DFT results

ZrNbCu2Sn4 [Cm] by SevenNet-0 (machine-learned potential) -> atomic volume 20.0 A^3/atom
Tl2WBr6 [Fm-3m] by DFT-PBEsol -> atomic volume 28.8 A^3/atom